Nb2Ni3Co (#166), P = 10 GPa | GGA-PBEsol | unit-cell edge length a 4.653 Å | c-axis length 11.51 Å | crystal density 9.713 g cm⁻³ | average nearest-neighbor distance ⟨dNN⟩ 2.463 Å | shortest Co–X distance (X in the first shell) 2.342 Å | d_max from Co to its first coordination shell 2.342 Å